DFT results

ThMg2Si2 in P-3m1, trigonal
functional: HSE06
calculated band gap E_g: 0.00 eV

Th3ZrNi4Sn4 in P-43m, cubic
functional: HSE06
calculated minimum vertical gap between the valence and conduction bands: 0.37 eV
bandgap calculated with spin–orbit coupling (SOC): 0.00 eV

(001)-oriented Na2PdPtIn surface in P2/m, monoclinic
functional: RPBE
RPBE E_ads(CO2, molecular): -1.02 eV

KCuSe2 in P4/mbm, tetragonal
functional: r2SCAN
formation enthalpy: -0.68 eV/atom